DFT results

We ran HSE06 on r²SCAN+rVV10 geometries on polar orthorhombic (Pca2_1) HfO2, Sn on 3.12% of cation sites, uncompensated O vacancies on 1.56% of O sites (stress-free, one quasi-random Hf31SnO63 cell) (remark: not checked against measurements) and found that its calculated electronic band gap (counting any defect levels) is 3.87 eV.
We ran DFT (PBEsol) on GaN (wurtzite), Sr content 8.33% and Ti content 8.33% of cation sites (stress-free, one quasi-random Ga40Sr4Ti4N48 cell) (remark: the same calculation in HSE06 missed its lab check) and found that its calculated electronic band gap (counting any defect levels) is 1.47 eV.
When t-phase (P42/nmc) ZrO2 with Ge dopants on 6.25% of cation sites filling adjacent cation planes in turn, planes normal to b in the polar phase (stress-free, Zr30Ge2O64 cell) is calculated with HSE06 on r²SCAN+rVV10 geometries (remark: not checked against measurements), the calculated electronic band gap (counting any defect levels) is 5.81 eV.
We ran HSE06 on r²SCAN+rVV10 geometries on columnar-ordered La-substituted wurtzite AlN (La on 25% of cation sites, filled columns parallel to the c axis) (stress-free, Al36La12N48 cell, lowest unconstrained path found for polarization reversal in 48 formula units) and found that its calculated electronic band gap (at the transition state) is 3.01 eV.
We ran HSE06 on r²SCAN+rVV10 geometries on the (21-30) 180° domain wall in wurtzite InN (an IDB* with a kink every 2½ cells, whose step moves those kinks, at -4% biaxial strain across the polar axis) (remark: not checked against measurements; small changes of the gap are unreliable) and found that its calculated electronic band gap (of a single domain, on the supercell's k-mesh) is 0.66 eV, its calculated electronic band gap (with the walls, on the supercell's k-mesh) is 0.73 eV, its VBM energy measured from the VBM of a single domain is 0.00 eV and its CBM relative to the single-domain CBM is 0.07 eV.
When wz-Al0.67Sc0.33N with Si and compensating vacancies on 18.8% and 6.25% of the cation lattice sites, respectively (stress-free, one quasi-random Al20Sc16Si9N48 cell) is calculated with HSE06 hybrid DFT (remark: this method missed its lab check), the calculated electronic band gap (counting any defect levels) is 3.32 eV.
We ran HSE06 on r²SCAN+rVV10 geometries on wurtzite AlN doped with 8.33% Sc on the cation sites ((0001) film at -2% biaxial strain, one quasi-random Al44Sc4N48 cell) (remark: this method missed its lab check) and found that its calculated electronic band gap (counting any defect levels) is 5.82 eV.
When monoclinic (P21/c) HfO2 with Ce on 6.25% of the cation sites (clamped to the polar phase's (001) plane at +2% biaxial strain, in its own lowest orientation, one quasi-random Hf30Ce2O64 cell) is calculated with HSE06 on r²SCAN+rVV10 geometries (remark: not checked against measurements), the calculated electronic band gap (counting any defect levels) is 4.07 eV.
We ran HSE06 on r²SCAN+rVV10 geometries on wurtzite GaN with Zn on 12.5% of the cation sites and Ti on 12.5% of the cation sites (stress-free, one quasi-random Ga36Zn6Ti6N48 cell, lowest unconstrained path found for polarization reversal in 48 formula units) and found that its calculated electronic band gap (at the transition state) is 2.49 eV.
We ran HSE06 hybrid DFT on AlN (wurtzite), Sr content 4.17% and Si content 4.17% of cation sites (stress-free, one quasi-random Al44Sr2Si2N48 cell) (remark: this method missed its lab check) and found that its calculated electronic band gap (counting any defect levels) is 4.68 eV.
We ran HSE06 on r²SCAN+rVV10 geometries on Pca2₁ ZrO2 with 6.25% Al on cation sites and 3.12% F on anion sites (stress-free, one quasi-random Zr30Al2O62F2 cell, uniform polarization reversal with the polar and spacer layers swapping roles) and found that its calculated electronic band gap (at the transition state) is 5.72 eV.
We ran HSE06 on r²SCAN+rVV10 geometries on wurtzite ZnO doped with 25% Mg on the cation sites (stress-free, one quasi-random Zn36Mg12O48 cell, uniform polarization reversal through the layered hexagonal structure) and found that its calculated electronic band gap (at the transition state) is 3.20 eV.
We ran HSE06 hybrid DFT on tetragonal (P42/nmc) HfO2 with Lu on 3.12% of the cation sites and Nb on 3.12% of the cation sites (stress-free, one quasi-random Hf30LuNbO64 cell) (remark: not checked against measurements) and found that its calculated electronic band gap (counting any defect levels) is 5.11 eV.
We ran HSE06 hybrid DFT on wurtzite GaN with Be on 16.7% of the cation sites and Sn on 16.7% of the cation sites (stress-free, one quasi-random Ga32Be8Sn8N48 cell) (remark: this method missed its lab check) and found that its calculated electronic band gap (counting any defect levels) is 2.33 eV.
When polar orthorhombic (Pca21) Hf0.5Zr0.5O2 with La on 6.25% of the cation sites, Y on 6.25% of the cation sites and compensating vacancies on 3.12% of the O sites (stress-free, one quasi-random Hf14Zr14La2Y2O62 cell, lowest unconstrained path found for polarization reversal in 32 formula units) is calculated with HSE06 on r²SCAN+rVV10 geometries (remark: the saddle is unconfirmed), the calculated electronic band gap (at the transition state) is 4.81 eV.
We ran DD-PBE0 on r²SCAN+rVV10 geometries on rutile TiO2 with 1 Sc for Ti and 1 F for O in 8 formula units (lowest arrangement found, stress-free, space group Imm2) (remark: not checked against measurements) and found that its calculated electronic band gap is 3.39 eV.
When aluminum-doped ZrO2 in the polar Pca2_1 phase, Al on 6.25% of cation sites with compensating V_O on 1.56% of O sites (clamped to the polar phase's (111) plane at +1% biaxial strain, in its own lowest orientation, one quasi-random Zr30Al2O63 cell) is calculated with HSE06 on r²SCAN+rVV10 geometries (remark: not checked against measurements), the calculated electronic band gap (counting any defect levels) is 5.10 eV.
We ran DFT (PBEsol) on rs-AlN with 8.33 cation% Yb (stress-free, one quasi-random Al44Yb4N48 cell) (remark: the same calculation in HSE06 missed its lab check; 4f levels left out) and found that its calculated electronic band gap (counting any defect levels) is 2.97 eV.
When Ce-substituted Pca2₁ ZrO2, 6.25% of cation sites ((001) film at -1% biaxial strain, one quasi-random Zr30Ce2O64 cell, uniform polarization reversal through the tetragonal structure) is calculated with HSE06 on r²SCAN+rVV10 geometries, the calculated electronic band gap (at the transition state) is 4.19 eV.
When yttrium-doped Hf0.5Zr0.5O2 in the polar Pca2_1 phase, Y on 12.5% of cation sites with compensating V_O on 3.12% of O sites ((111) film at +2% biaxial strain, one quasi-random Hf14Zr14Y4O62 cell) is calculated with r²SCAN+rVV10 (remark: not checked against measurements; the polar phase is strongly distorted), the calculated electronic band gap (counting any defect levels) is 4.14 eV.
We ran r2SCAN meta-GGA on Al,Ta co-doped antipolar orthorhombic Pbca ZrO2 with 12.5% Al and 12.5% Ta on the cation sites (stress-free, one quasi-random Zr24Al4Ta4O64 cell) (remark: not checked against measurements) and found that its calculated electronic band gap (counting any defect levels) is 3.84 eV.
When GaN, layered hexagonal, buckling suppressed by constraint, B dopant on 4.17% of cation sites (clamped to the wurtzite phase's (0001) plane at +2% biaxial strain, one quasi-random Ga46B2N48 cell) is calculated with DFT-LDA (remark: the same calculation in HSE06 missed its lab check), the calculated electronic band gap (counting any defect levels) is 2.06 eV.
We ran HSE06 on r²SCAN+rVV10 geometries on rutile TiO2 with 2 Al for Ti and 1 O vacancy in 8 formula units (lowest arrangement found, (001) film at -2% biaxial strain, space group Cm) (remark: not checked against measurements) and found that its calculated electronic band gap is 3.88 eV.
When barium-doped ZrO2 in the polar Pca2_1 phase, Ba on 3.12% of cation sites with compensating V_O on 1.56% of O sites ((001) film at -2% biaxial strain, one quasi-random Zr31BaO63 cell, lowest unconstrained path found for polarization reversal in 32 formula units) is calculated with HSE06 on r²SCAN+rVV10 geometries, the calculated electronic band gap (at the transition state) is 5.33 eV.